First-principles data

Compound; Symmetry; Functional; Result
Au3 C6 Co1 K1 N6; P312; r2SCAN meta-GGA; "nearest neighbours (C–N) 1.16 Å; nearest neighbours (Au–C) 1.98 Å; nearest neighbours (Co–N) 2.10 Å; nearest neighbours (K–N) 2.91 Å"
Al2 Te5; C2/m; r2SCAN+rVV10; "bulk over shear modulus 1.47; longitudinal sound speed 2.74 km/s; transverse sound speed 1.63 km/s; mean sound speed 1.81 km/s; Debye temperature 169 K; minimum lattice thermal conductivity 0.33 W/(m K)"